RPBE predicts that Nb (space group Im-3m) (in tension along [100], other stresses relaxed) has a true tensile stress σ at ε = 1% of 1.52 GPa, a true tensile stress σ at ε = 2.5% of 3.68 GPa and a true tensile stress σ at ε = 5% of 6.86 GPa.